DFT results

ordered In0.5Ga0.5As, PKA on the In sublattice, CuAu-ordered ZB, knock-on atom with 4 As neighbours, 144-atom box at 0 K, near-[-1-1-1] recoil (≈3° off), 67° off the nearest bond, undeflected path passing 2.1 Å from the As atom 4.3 Å ahead; r2SCAN molecular dynamics (remark: not checked against measurements; may be off, as a trajectory didn't conserve energy well; from the kinematics of one head-on collision with a free atom); minimum Xe ion energy to give the threshold recoil (for any lasting damage): 8.73 eV; minimum electron energy to give the threshold recoil (for any lasting damage): 341 keV
Sb2Te3, recoiling Sb atom, tetradymite structure, bonded to 6 Te, 140-atom cell at 0 K, at r2SCAN+rVV10's lattice, kicked about 3° off the line of one of its bonds, towards that neighbour, 3° from pointing at a bonded neighbour, 54° from the c axis, on a line that passes 0.1 Å from the Te atom 3.0 Å ahead; r2SCAN molecular dynamics (remark: not checked against measurements; from the kinematics of one head-on collision with a free atom); minimum Xe ion energy to give the threshold recoil (for any lasting damage): 13.7 eV; minimum electron energy to give the threshold recoil (for any lasting damage): 508 keV
cubic InP [F-43m], PKA on the In sublattice, [0.27 -0.77 1] knock-on in a 144-atom cell at 0 K, 4-fold coordinated by P, launched 48° from the vector to a bonded neighbour, initial line of flight passing 1.0 Å from the In atom 4.0 Å ahead; r2SCAN molecular dynamics (remark: not checked against measurements; from the kinematics of one head-on collision with a free atom); minimum Xe ion energy to give the threshold recoil (for any lasting damage): 15.1 eV; minimum electron energy to give the threshold recoil (for any lasting damage): 520 keV
AlF3, PKA on the F sublattice, α-AlF3, 2 Al neighbours, 176-atom supercell at 0 K, PKA direction [0.86 0.14 -1 0.32], 29° from the closest bond direction, impact parameter 0.9 Å with the Al atom 1.6 Å ahead; r2SCAN molecular dynamics (remark: not checked against measurements; from the kinematics of one head-on collision with a free atom); minimum Xe ion energy to give the threshold recoil (for any lasting damage): 64.3 eV; minimum electron energy to give the threshold recoil (for any lasting damage): 205 keV